Computed values

[LDA] ZrTiO4 [Cmmm], +1.6% biaxial strain in the (100) plane: volume per atom = 11.5 Å^3/atom
[r²SCAN] GeO3Ti [Amm2, No. 38]: volume per atom = 12.2 Å^3/atom
[LDA] C2GeSi2 [R3m, No. 160], at 6 GPa: electronic DOS in a window of about ±0.2 eV centered on the Fermi energy = 0.205 states/eV per atom
[PBE+U] CsF9FeZn3 [P-6c2, No. 188]: maximum atom-resolved spin moment = 3.790 Bohr magnetons